Calculated properties

Calculations on CdZn3Se2Te2 (Pmm2) with LDA yield a calculated widest gap in the density of states around E$_F$ of 0.642 eV and a calculated highest occupied to lowest unoccupied eigenvalue gap of 0.642 eV. Calculations on the Ru$_{\mathrm{Si}}$ defect in sinoite (disilicon dinitride oxide) (with 12.5% ruthenium) with GW (G₀W₀@r2SCAN) yield a calculated widest gap in the density of states around E$_F$ of 2.970 eV and a calculated highest occupied to lowest unoccupied eigenvalue gap of 2.970 eV. With PBE0-1/3+SOC, we obtain for In$_4$Ga$_3$Sb$_7$ (#119) a calculated widest gap in the density of states around E$_F$ of 1.059 eV and a calculated highest occupied to lowest unoccupied eigenvalue gap of 1.059 eV. Calculations on the Sb$_{\mathrm{Bi}}$ defect (site 1 of 2) in Ba$_2$Bi$_2$O$_7$ (#74) (1/8 substitution) with HSE06 yield a calculated widest gap in the density of states around E$_F$ of 1.528 eV and a calculated highest occupied to lowest unoccupied eigenvalue gap of 1.528 eV.